Simulation summary

SrTe₂ in C2/c
functional: WC+SOC
remark: doubtful: the gap is so narrow that the bands may be crossed or inverted
theoretical smallest direct gap: 0.143 eV

Cs₂SrMg₂S₄ in C2/m, (001)-plane biaxial strain: -1.6%
functional: MACE-MPA-0+D3(BJ) (machine-learned potential)
lowest optical phonon at the zone centre (negative if imaginary): 41.54 cm⁻¹

BeAg2IBr3 in Cm
functional: rSCAN
mean electron mass: 0.30 electron masses

Sr₂CaSnTe₄ in P2/m
functional: PET-OMat-S (machine-learned potential)
energy of formation: -1.34 eV per atom

Sr5N2S2 in C2/m
functional: mBEEF
volume: 25.6 Å³ per atom

Ti₂Ni₃Al in P4/mmm
functional: MS-PBEl
density of states within about 0.2 eV of the Fermi level: 0.938 states/eV per atom

Co₂RhNi₃Mg₆ in Immm, (001)-plane biaxial strain: -2%
functional: HSE06
theoretical band gap: 0.00 eV

Sc3GeSe2 in Immm, +3% uniaxial strain along [100], other dimensions held
functional: HSE12
lowest optical phonon at the zone centre (negative if imaginary): 110.2 cm⁻¹